Computed values

CuBiS3 (space group R-3c) (at 6 GPa) was studied in PBE+D3, where its volume equals 18.9 Å³/atom.
Within rev-vdW-DF2, B5 Ga1 N6 (space group P$\bar{6}$2m, #189) ((11$\bar{2}$0) in-plane biaxial strain of -0.8%) is found to have a volume of 9.5 Å³/atom.
Within PBEsol, Ag2 K2 Se1 Te1 (space group P4mm, #99) is found to have a volume of 27.2 Å³/atom.
Within PET-OMat-S (machine-learned potential), H1 P1 Te3 (space group R$\bar{3}$, #148) is found to have a volume of 22.4 Å³/atom.